crystal; space group; system; theory; remark; specific surface energy [J/m2]
Ra₂Ta₅O₉; P4/mmm; (001) surface plane; r²SCAN; -; 1.05
Mg(OH)F; Pnma; (001) surface; r2SCAN+rVV10; -; 0.72
CaFe2O4-type BaLa₂O₄; -; (302) surface plane; r²SCAN; -; 0.83
Cs₃LuI₆; C2; (11-2) surface plane; r2SCAN+rVV10; perhaps lowered by a distortion; 0.15
Cu₂InBS₄; I-4; (101) surface plane; r²SCAN; -; 0.38
CsRb₂LuTe₃; C2/m; (11-1) surface plane; r²SCAN; -; 0.14
Cd4ZnS5; R3m; (11-23) surface; r²SCAN; -; 0.55
antifluorite rubidium telluride; Fm-3m; (211) surface plane; r²SCAN; -; 0.25
triclinic CaGe₂O₅; -; (110) surface plane; r2SCAN+rVV10; -; 0.87
Ni₂CrO₂(BO₃); Pbam; (201) surface plane; r2SCAN+U; -; 1.37
V₅Cr; Cmmm; (001) surface plane; r2SCAN+rVV10; -; 2.83
Er₄CdS₇; Cm; (001) surface plane; r2SCAN+rVV10; may be polar; 0.85
Ti2AlC MAX phase; P63/mmc; (20-21) surface; PBEsol; -; 2.31
Mo5GaC2; Immm; (103) surface; r²SCAN; -; 2.15
MnAl₂O₄ (manganese aluminate); Imma; (001) surface plane; r²SCAN; -; 1.03
YPtIn4; Cmcm; (112) surface; r²SCAN; -; 0.75
BaSnGe3O9; P-6c2; (10-12) surface; r²SCAN; may be polar; 1.24
RhCu₂Ga₇; P4/mnc; (101) surface plane; r²SCAN; -; 0.88
C14 NbMn₂; -; (10-12) surface plane; r²SCAN; -; 2.47
YCu₄Zn₂; I4/mmm; (321) surface plane; r²SCAN; -; 1.47
SrOsSi; P4/nmm; (001) surface plane; r2SCAN+rVV10; -; 0.36
pyrite-type silicon diphosphide; Pa-3; (100) surface plane; r²SCAN; -; 0.61
Ba₃SrZn₂W₂O₁₂; R3m; (0001) surface plane; r²SCAN; -; 0.98
MgCdZn₂Te₄; I-42m; (110) surface plane; r²SCAN; -; 0.31
Ag₂ZnGeTe₄; I-4; (110) surface plane; r²SCAN; -; 0.42
CsMo₆Se₇; R-3; (10-10) surface plane; r²SCAN; -; 0.29
Nb₅AlSn₂; I4/mcm; (110) surface plane; r²SCAN; -; 1.89
Ta₃O₈; Pmma; (201) surface plane; r²SCAN; -; 0.65
BiNiSe; P2₁3; (100) surface plane; r²SCAN; -; 0.49
Sc₃IrAl₃Si₂; P-62m; (11-20) surface plane; PBEsol; -; 1.66
La₄S₃; I-43d; (211) surface plane; r²SCAN; -; 0.89
La₃Al₂; Imm2; (103) surface plane; r²SCAN; -; 0.96